Calculated properties

Task: estimate the r²SCAN+SOC result for orthorhombic Cd2YPt intermetallic (Cmcm, No. 63).
Answer: volume 21.7 Å³/atom

Task: estimate the MACE-MPA-0 (machine-learned potential) result for ZrCrAl6 (P4/mmm).
Answer: volume 15.9 Å³/atom

Task: estimate the PET-OMat-S (machine-learned potential) result for Au2CuSn4 (C2/m) (+1.5% biaxial strain in the (010) plane).
Answer: energy relative to the unstrained cell 1.809 meV/atom and mean in-plane stress, positive in tension 0.771 GPa

Task: estimate the PBEsol result for orthorhombic Ti4PtNiAl6 intermetallic (Imm2, No. 44) (+0.5% isotropic strain within the (001) plane).
Answer: computed band gap 0.00 eV

Q: What does r2SCAN give for Mo6SnPb (P4/mmm)?
A: The density of states within about 0.2 eV of the Fermi level is 0.903 states/eV per atom, the shear modulus (Hill average) is 51.00 GPa, the Young's modulus (Hill average) is 141.9 GPa, the elastic constant C11 is 351.8 GPa, the elastic constant C12 is 104.4 GPa and the elastic constant C13 is 193.5 GPa.

Task: estimate the PET-OMat-S (machine-learned potential) result for rhombohedral thallium manganese hafnium fluoride (Tl4MnHfF12) (R-3m, No. 166) (at 6 GPa).
Answer: volume 15.8 Å³/atom

Q: What does PBEsol give for tetragonal Ru2CoPt4Ti intermetallic (P4/mmm, No. 123) (remark: not the ground state)?
A: The bulk modulus is 276 GPa.

Task: estimate the r2SCAN result for tetragonal MgCoGa intermetallic (P4/nmm, No. 129).
Answer: formation energy -0.12 eV/atom

Q: What does PBEsol give for tetragonal strontium hafnium oxide (Sr4Hf3O10) (I4/mmm, No. 139)?
A: The volume is 14.2 Å³/atom.

Task: estimate the r2SCAN result for monoclinic AlGa3P2As2 (Cm, No. 8) (at 1 GPa).
Answer: volume 21.3 Å³/atom

Q: What does SOGGA give for cubic Zr3Ir intermetallic (Pm-3n, No. 223)?
A: The density of states within about 0.2 eV of the Fermi level is 1.225 states/eV per atom.

Task: estimate the WC result for CaMgC2N4 (R-3m).
Answer: computed band gap 3.39 eV

Q: What does LDA give for trigonal cobalt aluminum silicide (Co2AlSi2) (P-3m1, No. 164)?
A: The density of states within about 0.2 eV of the Fermi level is 0.282 states/eV per atom, the shear modulus (Hill average) is 111.7 GPa, the Young's modulus (Hill average) is 282.6 GPa, the elastic constant C11 is 347.8 GPa, the elastic constant C12 is 103.8 GPa and the elastic constant C13 is 117.6 GPa.

Q: What does r2SCAN give for monoclinic lithium copper oxide (LiCu7O4) (C2/m, No. 12)?
A: The formation energy is -0.69 eV/atom.

Task: estimate the rev-vdW-DF2 result for C10H4Cl5NO2S (P-1) (-1% uniaxial strain along [001]).
Answer: energy relative to the unstrained cell 0.063 meV/atom and uniaxial stress, positive in tension -0.126 GPa

Task: estimate the PET-OMat-S (machine-learned potential) result for monoclinic In2Zr2Se3S3 (Pm, No. 6) (+3% isotropic strain within the (001) plane).
Answer: volume 27.6 Å³/atom

Task: estimate the EAM (force field) result for Co4Pt5Cu (P4/mmm) (+3% biaxial strain in the (001) plane).
Answer: volume 13.0 Å³/atom

Q: What does LDA give for tetragonal uranium palladium carbide (U2PdC2) (I4/mmm, No. 139)?
A: The magnetic moment is 0.45 μB/atom.

Task: estimate the LDA result for trigonal GeBi2Sb2Se7 (P-3m1, No. 164).
Answer: lowest optical phonon at the zone centre (negative if imaginary) 19.15 cm⁻¹

Q: What does PBEsol give for orthorhombic Ta2IrCo3Ni2 intermetallic (Cmmm, No. 65)?
A: The density of states within about 0.2 eV of the Fermi level is 0.640 states/eV per atom, the spin polarisation near the Fermi level is -43.17 %, the shear modulus (Hill average) is 141.8 GPa, the Young's modulus (Hill average) is 362.4 GPa, the largest spin moment on one atom is 0.441 μB and the Poisson's ratio (Hill average) is 0.278.

Q: What does mBEEF give for tetragonal scandium indium nitride (Sc4In3N7) (I4/mmm, No. 139) (at 12 GPa)?
A: The hole mass (harmonic mean over directions) is 0.490 m_e and the median energy of the optical transitions is 5.901 eV.

Q: What does HSE06 give for rhombohedral Pt4GeTe5 (R-3m, No. 166)?
A: The density of states within about 0.2 eV of the Fermi level is 0.396 states/eV per atom.

Task: estimate the PET-OMat-S (machine-learned potential) result for tetragonal lanthanum ruthenium cobalt silicide (LaRuCoSi2) (I-4m2, No. 119) (remark: without LO-TO splitting).
Answer: highest zone-center phonon 409 cm-1

Task: estimate the PBEsol result for Fe3NiSi4 (R3).
Answer: volume 10.8 Å³/atom

Q: What does SOGGA11 give for TiNbC (P-3m1) (P-3m1 order with 25% unlike pairs)?
A: The density of states within about 0.4 eV of the Fermi level is 0.815 states/eV per atom and the energy relative to the P-3m1 order with 12% unlike pairs is 26.01 meV/atom.

Task: estimate the MACE-MPA-0 (machine-learned potential) result for tetragonal TaPt2Ni intermetallic (I4/mmm, No. 139) (+3% uniaxial deformation along [001]).
Answer: volume 15.0 Å³/atom

Q: What does r2SCAN give for monoclinic vanadium molybdenum oxide (V2MoO8) (C2/m, No. 12) (remark: doubtful: the gap is so narrow that the bands may be crossed or inverted)?
A: The computed band gap is 0.08 eV.

Task: estimate the PBEsol0 result for orthorhombic ScGeNO2 (Imma, No. 74).
Answer: onset of strong absorption (10 per μm) 4.658 eV, reflectance at 589 nm 16.00 %, refractive index at 589 nm 2.333, extinction coefficient at 589 nm 0.000, refractive index at 193 nm 2.934 and extinction coefficient at 193 nm 1.120

Q: What does LDA give for monoclinic CsCrSb2S7 (C2, No. 5) (↑↑ spin arrangement) (remark: doubtful: the cell isn't fully relaxed)?
A: The computed band gap is 0.12 eV.

Q: What does MS2 give for hexagonal lanthanum lutetium scandium oxide (La2LuScO6) (P-6m2, No. 187)?
A: The computed band gap is 1.86 eV.

Task: estimate the rVV10 result for trigonal W2NbS5Te (P3m1, No. 156) (remark: without LO-TO splitting).
Answer: highest zone-center phonon 398 cm-1

Q: What does HSE06 give for tetragonal titanium manganese telluride (TiMnTe8) (P422, No. 89)?
A: The computed band gap is 0.00 eV.